DFT results

LaAl2B (P6222, no. 180), uniaxial strain ∥ [11-20]: -1% by PBE -> volume 19 Å³/atom